Calculated properties

Q: What does r2SCAN+rVV10 give for a loss peak (mostly the bend of CH bonded to two C and Hf) in the infrared difference spectrum (after less before, reacting groups only, field normal to the surface, 20 cm-1 line width) of the step O-Hf(C5H5)(OH)2* + H2O → O-Hf(OH)3* + CpH (earlier: HfCp(NMe2)3 binds at O-H and loses NMe2 as HNMe2, then H2O replaces the grafted group's NMe2 with OH, releasing HNMe2 (twice)) on low-cristobalite SiO₂(101) (single-silanol coverage: 4.9 nm⁻²) (1.6 nm² cell) (remark: such values missed their lab check in r2SCAN+rVV10; the product may have lower forms)?
A: The harmonic frequency is 1463 cm⁻¹.

Task: estimate the HSE06 result for Sb at the Zn position in tetragonal ordered Mg₀.₅Zn₀.₅Se (space group P-4m2, tetragonal) (an ordered alloy) (remark: the host's gap may be too narrow).
Answer: charge-state transition level (+2/+1) referenced to the VBM 0.50 eV, charge-state transition level (+2/+1) under the CBM 2.44 eV, charge-state transition level (+1/0) referenced to the VBM 2.04 eV, charge-state transition level (+1/0) under the CBM 0.90 eV, charge-state transition level (0/-1) referenced to the VBM 2.53 eV and charge-state transition level (0/-1) under the CBM 0.41 eV

Q: What does r2SCAN+rVV10 give for the layered hexagonal polymorph of Al₀.₇₅Sc₀.₂₅N (kept unbuckled) containing 4.17% hafnium in its cation sublattice and 4.17% carbon in its anion sublattice (stress-free, one quasi-random Al34Sc12Hf2C2N46 cell)?
A: The average effective coordination number of Al is 4.5, the average bond length lav of Al is 1.972 Å, the average effective coordination number of Sc is 4.9, the average bond length lav of Sc is 2.111 Å, the average effective coordination number of Hf is 4.8 and the average bond length lav of Hf is 2.097 Å.

Task: estimate the HSE06 result for an extra oxygen atom in an interstitial position near the SiO₂/SiC(11-20) boundary (4H polytype) (0.8 Å into the amorphous SiO2 from interface 1, bonded to 2 Si at charge 0, bonded to 2 Si at charge -2) (remark: one site in one model; its rebonding leaves an atom further out short of a bond; its depth differs with its charge).
Answer: total spin magnetisation in charge state -1 1 Bohr magnetons, shortest bond length of the O atom, to Si, charge state -1 1.576 Å, intrinsic atomic orbital (IAO) partial charge of O in charge state -1 -0.92 e and Hirshfeld spin on the main spin-bearing atom, C, q = -1 0.58 Bohr magnetons

Task: estimate the DD-r2SCAN result for the vacancy-H pair (V_N–Hᵢ) in beta-Si₃N₄ (on the N site with 3 Si neighbours at a mean 1.74 Å, net spin 1 μB at charge -1 and 0 μB at charge -2, in a metastable form at charge -2) (remark: one charge is never the lowest (negative U); such barriers missed their lab check, and real ones can be far lower).
Answer: classical activation energy for electron capture at charge -1, from the CC diagram 0.31 eV and Marcus activation energy for electron capture by the defect in charge state -1 0.28 eV

Q: What does PBEsol ΔSCF on r2SCAN+rVV10 geometries give for a surface O atom (bonded to 2 La, and to Zr of the adsorbate; 0.1 Å below the adsorbate-free surface's top heavy atom) beside the adsorbed product of the step O-H* + O-Zr(C5H5)(NMe2)2* → (O)2Zr(C5H5)(NMe2)* + HNMe2 (earlier: ZrCp(NMe2)3 binds at O-H and loses NMe2 as HNMe2) on hydroxylated hexagonal La2O3(0001), with 10.0 OH per nm² (coverage 0.83 per nm²) (remark: its lab check passed, but had no case like this; one of several forms of this termination; the surface is metastable, as it has a lower form; the product may have lower forms; a little less sure, as it converged slowly)?
A: The O 1s core-level binding energy (CLBE, from the surface's pre-adsorption vacuum level, aligned to one measured peak) is 532.63 eV.

Task: estimate the r2SCAN+rVV10 result for the band of the symmetric W-N stretch of N bonded to two C and two W (mixed with the motion of the slab's own bonds; one mode per cell) at the reacting site after the step SiMe3(NMe2) → SiMe3* + NMe2* on clean W(110) (1.1 nm² cell) (remark: not checked against measurements; the product may have lower forms).
Answer: per-cell infrared absorption intensity for light polarized normal to the surface 1.1 km/mol

Q: What does PBE0-D3(BJ)/SMD//B3LYP-D4 with no outer waters give for the aqueous complexation reaction [Mn(H₂O)₆]³⁺ + H₃SiO₄⁻ = [Mn(H₃SiO₄)(H₂O)₅]²⁺ + H₂O (ligand, in any protonation state: silicate) (remark: the same calculation in ωB97M-V/SMD missed its lab check; the method's mean absolute error on like measurements is 10.0 log units)?
A: The log10 K_assoc at T = 25 °C is 27.6.

Task: estimate the r2SCAN on HSE06 geometries result for Si on Al's site in theta-Al2O3 (space group C2/m) (charge 0, spin 1/2, on the Al site with 4 O at a mean 1.77 Å, about C1 symmetry, nucleus: Al with 6 O at 1.82 to 2.01 Å, 3.28 Å from the atom with the most spin) (remark: this charge is never the stable one; the isotropic part lacks core polarization).
Answer: isotropic component of the aluminum-27 hyperfine interaction 87.0 MHz and ²⁷Al anisotropic hyperfine constant b (A∥ = a + 2b) 3.70 MHz

Task: estimate the BEEF-vdW on rev-vdW-DF2 geometries result for an ordered monolayer of the carboxylic acid C11H5F17O2 (R-COOH → RCOO* + ½ H2, R = 1H,1H,2H,2H-perfluorodecyl) on bare CoSi2(111), ending in a Si-Co-Si trilayer (2.73 molecules per nm², 1 per cell) (remark: this kind of calculation missed its lab check; such changes were mostly too negative).
Answer: work function change upon coating -1.23 eV

Q: What does r²SCAN give for N at the O position in zircon-type ZrSiO₄ (net spin 1 μB at charge 0 and 0 μB at charge -1) (remark: such values missed their lab check)?
A: The Franck–Condon energy EFC in final charge state 0, from the ground-state geometry of initial charge state -1 is 1.11 eV, the SHR in charge state 0, from the geometry of charge state -1 is 23, the effective vibrational quantum ħΩ at charge 0 along the generalized coordinate Q between charge states 0 and -1 is 41 meV, the Franck–Condon energy EFC in final charge state -1, from the ground-state geometry of initial charge state 0 is 1.15 eV, the SHR in charge state -1, from the geometry of charge state 0 is 22 and the effective vibrational quantum ħΩ at charge -1 along the generalized coordinate Q between charge states 0 and -1 is 44 meV.

Q: What does r²SCAN give for an O atom (neighbours Ga at 1.90 Å (which has 5 O), In at 2.17 Å (6 O), In at 2.23 Å (4 O), In at 2.41 Å (5 O); 2.73 Å from the defect) at interstitial H (charge -1; as H on metal; nearest metals Zn at 1.7 Å, In at 1.8 Å, Zn at 2.8 Å, Ga at 3.1 Å and In at 3.2 Å) in amorphous In-Ga-Zn-O (In:Ga:Zn = 3:1:1) (remark: not checked against measurements; a learned potential made the glass; usually not the lowest form at this charge; without the cell's charged background, about 0.2 eV higher per unit of positive charge; with the core hole its sign may differ)?
A: The O 1s BE shift (initial state only) vs. mean O BE of the defect-free film is -0.04 eV and the O 1s binding energy shift in the initial-state approximation, relative to the same atom without the defect is -0.57 eV.

Task: estimate the HSE06 result for near-interfacial V_O in an amorphous La₂O₃/SiO₂ bilayer, both layers amorphous (5.9 Å into the amorphous SiO2 from interface 1, total charge 0, reaction: Si-Si + HF → Si-F + H-Si) (remark: one path at one site in one model; an end point may not be fully relaxed; not checked against measurements).
Answer: activation barrier in the forward direction 1.04 eV, back-reaction barrier, Eb,rev 2.70 eV and energy difference between final and initial states, E_f − Ei -1.66 eV

Task: estimate the DD-RSH-CAM result for interstitial Zn in InAl3P4 (space group P-43m) (an ordered alloy) (remark: this charge state isn't settled).
Answer: shortest Zn–P bond length, q = +2 2.37 Å, shortest Zn–P bond length, q = +1 2.39 Å and shortest Zn–Al bond length, q = 0 2.55 Å

Task: estimate the r2SCAN on HSE06 geometries result for Ag at the Hf position in ordered Hf₀.₅Zr₀.₅O₂ (space group Pc, monoclinic) (polar orthorhombic phase, Hf and Zr in alternate (001) planes, charge +1, spin 1, about C1 symmetry, nucleus: O with 1 Ag at 2.06 Å, 1 Hf at 2.20 Å and 2 Zr at 2.20 to 2.34 Å, 2.52 Å from the atom with the most spin) (remark: a lower, rearranged state exists; in a test radical the isotropic part was over 25% off the all-electron value).
Answer: ¹⁷O A_iso -12.2 MHz and anisotropic ¹⁷O hyperfine coupling constant b (A∥ = a + 2b) -5.66 MHz

Q: What does binary-encounter-Bethe (BEB) theory on G0W0 levels//ωB97X-D3(BJ) give for gaseous GaCl2I (name: dichloroiodogallium) (remark: not checked against measurements)?
A: The total electron impact ionisation cross-section at 12 eV is 0.492 Å², the total electron impact ionisation cross-section at 15 eV is 2.74 Å², the total electron impact ionisation cross-section at 20 eV is 6.42 Å², the total electron impact ionisation cross-section at 30 eV is 10.9 Å², the total electron impact ionisation cross-section at 50 eV is 13.9 Å² and the total electron impact ionisation cross-section at 70 eV is 14.3 Å².

Task: estimate the HSE06 on r2SCAN geometries result for ZnSe (F-43m) with Ga on 6.25% of the Zn sites (1.4×10²¹ cm⁻³) (periodic array of neutral dopants, at the undoped r2SCAN lattice, no spin-orbit coupling) (remark: not checked against measurements; unreliable, as the coarse k-mesh may polarize the carriers falsely; its carriers are neither clearly free nor bound).
Answer: mag. moment/dopant 1 Bohr magnetons, site-projected magnetic moment of Ga 0.28 Bohr magnetons and magnetic moment on the atoms neighboring Ga 0.34 Bohr magnetons

Task: estimate the r2SCAN on HSE06 geometries result for the As-Mn pair (As_N–Mn_Ga) in hexagonal GaN (charge +2, spin 1, about C3v symmetry, nucleus: Ga with 3 N at 1.92 Å and 1 As at 2.32 Å, 3.8 Å from the atom with the most spin, mean of 3 alike) (remark: the isotropic part lacks core polarization; in a test radical the isotropic part was over 25% off the all-electron value).
Answer: gallium-69 contact hyperfine constant 10.8 MHz and dipolar hyperfine coupling T(⁶⁹Ga) (A∥ = A_iso + 2T) 1.73 MHz

Q: What does r²SCAN give for Ta at the coincidence interface of Ir(111) with Ta-terminated WC-type TaN(0001) (substituting on the most compressed Ir site, one solute atom per 1.02 nm², matched at 16:13 surface cells, rotated by 13.9°, TaN strained by 2.7% and 2.7%) (remark: not checked against measurements; an idealized interface, with no sites tried inside the TaN)?
A: The segregation energy relative to a substitutional site in bulk Ir (negative = favorable segregation) is 0.39 eV.

Q: What does r²SCAN give for Ru at the Σ3 (111)[1-10] symmetric tilt grain boundary in fcc Ir (substituting for Ir 2.2 Å from the boundary plane, one solute atom per 0.77 nm²) (remark: this method missed its lab check)?
A: The segregation energy relative to a substitutional site in bulk Ir (negative = favorable segregation) is -0.03 eV.

Q: What does RPBE ΔSCF on r2SCAN+rVV10 geometries give for a surface Ti atom (bonded to 5 N, and to N of the adsorbate; 0.1 Å below the adsorbate-free surface's top heavy atom) beside intact adsorbed MeNH2 on clean TiN(100) (coverage 0.86 per nm²) (remark: its lab check passed, but had no case like this)?
A: The binding energy offset of the titanium 2p3/2 photoemission peak from the substrate's own peak is 0.11 eV.

Q: What does PBEsol give for an isolated W adatom on Ru(0001) with 25% Pb in the top layer (remark: a lower site may have been missed; the adatom is metastable, as it's lower once it enters or rearranges the surface; the added element's arrangement is assumed)?
A: The nearest-neighbour distance to Ru at the preferred adsorption site is 2.34 Å, the zad − z_top(clean) at the lowest-energy site is 0.74 Å, the atoms-in-molecules (AIM) charge at the lowest-energy site is 0.37 e and the size of the adatom's Hirshfeld spin moment at its lowest-energy binding site is 0.00 Bohr magnetons.

Task: estimate the r2SCAN + Landauer transport result for the Σ5 (210)[001] symmetric tilt GB in CsCl-type NiAl with W on Al sites (5.45 solute atoms per nm²) (remark: this method missed its lab check on pure metals' clean boundaries; may not be converged).
Answer: segregation-induced change in GB specific resistance 0.73 fΩ m², specific resistance (resistance × area) 1.55 fΩ m², R̄ 61.1 % and Landauer G/A 0.3953 ×10¹⁵ S/m²

Q: What does r2SCAN+rVV10 give for SiMe2(NMe2)2 adsorbed on fluorinated bixbyite In2O3(111), with 3.4 bridging F per nm² (coverage 0.56 per nm², intact) (remark: not checked against measurements; a bond of the surface opens)?
A: The adsorption energy, negative when adsorption is favourable is -1.53 eV.

Task: estimate the r2SCAN+rVV10 result for the band of the Zr-O stretch of OH bonded to Zr (one mode per cell) at the reacting site after the step O-HfCl3* + H2O → O-HfCl2(OH)* + HCl (earlier: HfCl4 binds at O-H and loses Cl as HCl) on hydroxyl-covered monoclinic ZrO₂(-111) with 4.5 bridged OH groups per nm² (1.3 nm² cell) (remark: such values missed their lab check in r2SCAN+rVV10; the product may have lower forms; less sure, as it couples to atoms that were held).
Answer: harmonic frequency 522 cm⁻¹ and harmonic frequency of the deuterated isotopologue (D replacing H) 511 cm⁻¹

Q: What does HSE06 on r2SCAN+rVV10 geometries give for the P21/c monoclinic phase of Hf₀.₅Zr₀.₅O₂ with Eu dopants at 12.5% of cation sites and charge-neutralizing O vacancies at 3.12% of sites (stress-free, one quasi-random Hf14Zr14Eu4O62 cell) (remark: not checked against measurements; 4f levels left out)?
A: The highest occupied state relative to that of the ferroelectric Pca2_1 phase (anion alignment) is -0.02 eV and the CBO with respect to the polar Pca21 phase, aligned at the anions is -0.08 eV.

Q: What does ωB97X-D3(BJ) give for the exchange reaction NbBr₅(g) + SiCl₄(g) → NbBr₄Cl(g) + SiBrCl₃(g)?
A: The r_Nb–Cl (new bond in product 1) is 2.30 Å, the Nb-Cl Mayer BO (bond formed, product 1) is 1.14, the net atomic charge of Nb in the first product by Hirshfeld partitioning is 0.63 e, the distance between the newly bonded Si and Br atoms in the second product is 2.18 Å, the Mayer bond order of the second product's new silicon–bromine bond is 1.25 and the Hirshfeld charge on Si in the second product is 0.32 e.

Q: What does PBEsol give for the band of the antisymmetric Zn-O stretch of O bonded to four Zn (8 modes per cell) on fluorinated wurtzite ZnO(10-10), with 11.9 F per nm² (1.3 nm² cell) (remark: not checked against measurements)?
A: The per-cell infrared absorption intensity for light polarized normal to the surface is 70 km/mol.

Q: What does rev-vdW-DF2 give for an adlayer of dmbd on Al/Ru-terminated RuAl(110) (1.77 nm² cell, dmbd: 2,3-dimethylbutadiene) (remark: lies above a mixture of thinner and denser layers in rev-vdW-DF2)?
A: The Φ at 2.8 adsorbates per nm² is 3.19 eV and the q_Bader per adsorbate (average, 2.8 nm⁻²) is -0.79 e.

Q: What does ωB97M-V//ωB97X-D3(BJ) give for the exchange reaction BBr₃(g) + AlI₃(g) → BBr₂I(g) + AlBrI₂(g) (remark: not checked against measurements)?
A: The heat of reaction ΔH at 298 K is 6.5 kJ/mol, the Gibbs free energy of reaction at 100 °C and 1 bar is -0.9 kJ/mol, the Gibbs free energy of reaction at 200 °C and 1 bar is -2.9 kJ/mol, the Gibbs free energy of reaction at 300 °C and 1 bar is -4.9 kJ/mol and the Gibbs free energy of reaction at 400 °C and 1 bar is -6.9 kJ/mol.

Q: What does PBEsol on r2SCAN+rVV10 geometries give for a wurtzite AlN (0001) slab model (space group P63mc, 6 cation layers, no substrate) (2×2 cell, with 1 × (N³⁻ added on the positive face and N³⁻ taken off on the negative face) per 33 Å² cell) (remark: not checked against measurements; unsure, as the film's gap is nearly or fully closed in r2SCAN+rVV10; the bare film is only metastable)?
A: The ΔE per added surface charge pair vs. the bare slab (ΔE < 0 is favorable) is -1.657 eV.

Q: What does DD-r2SCAN give for Ge at the Y position in cubic Y₂O₃ (space group Ia-3, cubic) (on the Y site with 6 O neighbours at a mean 2.28 Å, net spin 1 μB at charge 0 and 0 μB at charge -1) (remark: one charge is never the lowest (negative U); one vibration describes it poorly; such values missed their lab check)?
A: The SHR in charge state 0, from the geometry of charge state -1 is 28, the effective vibrational quantum ħΩ at charge 0 along the generalized coordinate Q between charge states 0 and -1 is 51 meV, the SHR in charge state -1, from the geometry of charge state 0 is 61, the effective vibrational quantum ħΩ at charge -1 along the generalized coordinate Q between charge states 0 and -1 is 25 meV and the photoluminescence linewidth at 0 K for recombination of a conduction-band electron with the defect in charge state 0 is 0.47 eV.